Crystal & Case & Theory & Remark & Result \\
\hline
the gas-phase dissociation Ni(EtCp)H⁺ → NiH + EtCp⁺ & - & ωB97M-V//ωB97X-D3(BJ) & not checked against measurements; a ground state's spin is unsure & dissociation energy at 0 K 3.01 eV \\
amorphous InGaZnO4 of low density (5.53 g/cm³) & In atom (bonded to 6 O; 2.82 Å from the defect) at interstitial H (charge -1; as a hydroxyl; nearest metals Ga at 2.3 Å, Zn at 2.6 Å, In at 2.8 Å, In at 2.8 Å and Zn at 2.9 Å) & LAK on r2SCAN geometries & such values missed their lab check, which had only other elements; a learned potential made the glass; it may ionize in a larger cell; metals trap two of the electrons, and in HSE06 such forms are almost never as stable as charge +1; includes a lasting rearrangement of the glass & quadrupole coupling C_Q of ¹¹⁵In -154 MHz \\
CH3CH2CH2CH2 adsorbed on an aluminum-terminated γ-TiAl(110) slab & - & r2SCAN+rVV10//rev-vdW-DF2 & the same calculation in rev-vdW-DF2 missed its lab check; the slab's lower magnetic state isn't used & formation energy (against CH4(g) and H2(g)) 2.74 eV \\
m-ZrO2 & As on the O site, Wyckoff 4e, neighbour shell 3 × Zr + 1 × O, d_avg = 2.21 Å & r2SCAN with HSE06 band edges & an unsure finite-size correction; the host's gap may be too narrow; this method missed its lab check & transition level above valence band (+5/+3) 2.10 eV; transition level below conduction band (+5/+3) 3.11 eV \\
monoclinic (P21/c) Hf0.5Zr0.5O2 with Co on 6.25% of the cation sites and compensating vacancies on 3.12% of the O sites & stress-free, one quasi-random Hf15Zr15Co2O62 cell & r2SCAN+rVV10 & not checked against measurements & Hill bulk modulus 191 GPa; Hill shear modulus 90 GPa \\
aqueous hydrolysis step [Ge(C2H4NO2)(OH)4]⁻ + H2O → [Ge(C2H4NO2)(OH)5]²⁻ + H⁺ & ligand, in any protonation state: glycinate & r2SCAN-D4/SMD//B3LYP-D4 with 12 explicit outer waters & the same calculation in ωB97M-V/SMD missed its lab check; the method's mean absolute error on like measurements is 2.6 log units & pKa at 25 °C 13.9 \\
Al-doped SiGe (F-43m, 2.2×10²⁰ cm⁻³, 0.926% of Ge sites substituted) & ordered alloy, neutral dopants in a periodic supercell, undoped r2SCAN lattice parameters, without SOC & LAK on r2SCAN geometries & the same calculation in HSE06 missed its lab check & optical effective mass of the holes 0.310 m_e; unscreened plasma energy 0.983 eV \\
amorphous SiO2 surface bearing 4.1 OH groups per nm² & reaction O-H* + SiPh(OMe)3 → O-SiPh(OMe)2* + MeOH (SiPh(OMe)3 = trimethoxy(phenyl)silane), 1.45 nm² surface unit cell & optB88-vdW//r2SCAN+rVV10 & not checked against measurements; one patch of a glass that a learned potential made; the slab has a lower form & reaction energy (from the separated reactants to the adsorbed products) -1.71 eV; reaction energy (from the separated reactants to the separated products) -1.18 eV; desorption energy of the gaseous product 0.54 eV \\
the reaction CCCCC* → CCCC* + C* on Ir(211) & - & harmonic transition-state theory on optB88-vdW//rev-vdW-DF2 & the same calculation in rev-vdW-DF2 missed its lab check on barriers & log10 of the forward rate constant in s⁻¹ (200 °C) -1.9; log10 of the forward rate constant in s⁻¹ (300 °C) 0.7; log10 of the forward rate constant in s⁻¹ (400 °C) 2.5; log10 of the backward rate constant in s⁻¹ (300 °C, per site at unit coverages) 0.8 \\
otherwise clean Al0.5Ga0.5As(110) & reaction CH3* + H* → CH4(g) (recombinative desorption) at two bonded surface atoms (Ga-CH3 and As-H), 1.36 nm² cell & r2SCAN+rVV10 & one random arrangement of the alloy & zero-point correction to the activation barrier -0.07 eV; zero-point correction to the reaction energy (to the separated products) 0.03 eV \\
AlH(CH3)2Cl on the Al/Co-terminated (110) surface of CoAl & - & rev-vdW-DF2 & some starts fell apart, so it may be short-lived & shortest bond from adsorbate Al to surface Co 2.54 Å; shortest bond from adsorbate Al to surface Al 3.08 Å; shortest bond from adsorbate Cl to surface Co 2.32 Å; shortest bond from adsorbate H to surface Co 1.53 Å; Al-C bond length within the adsorbate 1.97 Å; Al-Cl bond length within the adsorbate 2.52 Å \\
(100) 180° DW in polar Pca21-phase Hf0.5Zr0.5O2 & with the tetragonal pattern kept and the polar layers shifted by half a cell, cations ordered in planes that alternate along c, at -2% biaxial strain across the polar axis & r2SCAN+rVV10 & not checked against measurements & wall energy 528.6 mJ/m²; barrier for the whole wall to move one step (with oxygen staying in its cation tetrahedron) 7.1 mJ/m²; field that removes the barrier for the whole wall to move at 0 K (with oxygen staying in its cation tetrahedron) 0.67 MV/cm; change in polarization across the wall (with oxygen staying in its cation tetrahedron) 120.7 μC/cm²; expansion across the wall -1 pm \\